| Formula | Symmetry | Case | Functional | Calculated E<sub>P</sub> at the smallest direct gap [eV] |
|---|---|---|---|---|
| alpha-Zn<sub>2</sub>V<sub>2</sub>O<sub>7</sub> | C2/c | gap: HSE06, wavelength: 589, thickness: 500 | r²SCAN+rVV10 | 0.32 |